{"compound": "NaTlF4", "space_group": "P3121", "method": "DFT-r2SCAN", "r.m.s. amplitude of thermal vibration of Na along the c-axis at T = 298 K [Å]": 0.120, "Na RMS displacement ⊥ c at 298 K [Å]": 0.125, "r.m.s. amplitude of thermal vibration of Tl along the c-axis at T = 298 K [Å]": 0.091, "Tl RMS displacement ⊥ c at 298 K [Å]": 0.085, "r.m.s. amplitude of thermal vibration of F along the c-axis at T = 298 K [Å]": 0.122, "F RMS displacement ⊥ c at 298 K [Å]": 0.123}